Calculated properties

According to LDA, ordered Sn0.5Ge0.5Te (Cm, monoclinic) (-1% biaxial strain parallel to (100)) (remark: doubtful) has a minimum first-shell distance around Te of 2.828 Å. At the PBE level, Pb3Se2Te (C2/c, monoclinic) shows a minimum first-shell distance around Te of 3.218 Å and a longest Te bond length in the first coordination shell of 3.269 Å. According to PBE+D3(BJ), ordered W0.5Mo0.5Te2 (P2_1/m, monoclinic) has a minimum first-shell distance around Te of 2.696 Å and a longest Te bond length in the first coordination shell of 2.814 Å. According to PBE, Hg2CdTe3 (C2, monoclinic) has a minimum first-shell distance around Te of 2.716 Å and a longest Te bond length in the first coordination shell of 2.954 Å. At the PBEsol level, In2Ag2SeTe3 (C2, monoclinic) shows a minimum first-shell distance around Te of 2.733 Å and a longest Te bond length in the first coordination shell of 2.805 Å. According to PBE+D3(BJ), HfSeTe (P2/m, monoclinic) has a minimum first-shell distance around Te of 2.864 Å and a longest Te bond length in the first coordination shell of 2.868 Å. At the PBE level, ZnHg2Te3 (C2, monoclinic) shows a minimum first-shell distance around Te of 2.685 Å and a longest Te bond length in the first coordination shell of 2.765 Å. According to PBEsol, ordered ZnSe0.5Te0.5 (P2, monoclinic) has a minimum first-shell distance around Te of 2.616 Å and a longest Te bond length in the first coordination shell of 2.673 Å. At the PBE level, RuMoSe2Te2 (P2/m, monoclinic) shows a minimum first-shell distance around Te of 2.617 Å and a longest Te bond length in the first coordination shell of 2.896 Å. According to PBE+D3(BJ), SnNbSe2Te2 (P2/m, monoclinic) has a minimum first-shell distance around Te of 2.812 Å and a longest Te bond length in the first coordination shell of 2.981 Å. At the PBE+D3(BJ) level, Pt3TeSe5 (Cm, monoclinic) shows a minimum first-shell distance around Te of 2.637 Å and a longest Te bond length in the first coordination shell of 2.650 Å. According to PBEsol, a sheet of HfPtS2Te2 (+3% uniaxial strain in its plane, at right angles to a shortest lattice vector) (remark: doubtful) has a minimum first-shell distance around Te of 2.632 Å.